Computed values

Calculations on Ba3AsPO8 (space group R3m) (+4.5% uniaxial strain along [0001]) with WC yield a theoretical direct band gap of 4.456 eV.